First-principles data

Compound  Space group  Theory  Result
TaIrGe  Pnma, no. 62  r²SCAN  density 15.98 g/cm³; energy above competing phases 212 meV/atom; cohesive energy 6.78 eV/atom; states at Fermi level 0.18 per eV per atom
Mg2Ir3Ge  P-3m1, no. 164  r²SCAN  formation energy -0.44 eV/atom
ZrTaTe6  Pm, no. 6  r2SCAN+rVV10  formation energy -0.56 eV/atom
Tl2ZnSe2  P-4m2, no. 115  r2SCAN+rVV10  net magnetic moment 0.00 μB/atom